Q: What does PET-OMat-S (machine-learned potential) give for PbHgSeTe [Pmm2, orthorhombic]?
A: The minimum optical phonon frequency ω$_{min}$ at the Γ point (imaginary modes negative) is 20.79 cm⁻¹.

Task: estimate the PET-MAD-S 1.6 (machine-learned potential) result for Mg4Sn3GeP8 [P1].
Answer: minimum optical phonon frequency ω$_{min}$ at the Γ point (imaginary modes negative) 64.17 cm⁻¹